Computed values

When TaC (Fm-3m) is measured, the work function is 3.8 eV. the rock-salt tantalum carbide(110) surface (14.3 Å slab) was studied in PBEsol, where its work function equals 4.16 eV.